- a-InGaZnO4 at a low density of 5.53 g/cm³, O atom (bonded to 1 In and 2 Ga; 2.98 Å from the defect) at an O vacancy holding one H (charge +1; as H on metal; the missing O was bonded to 1 Ga and 2 Zn; nearest metals Ga at 1.7 Å, Zn at 2.0 Å, Ga at 3.0 Å, Zn at 3.1 Å and Ga at 3.7 Å): HSE06 on r²SCAN geometries (remark: such values missed their lab check; a learned potential made the glass) quadrupole coupling C_Q of ¹⁷O 5.28 MHz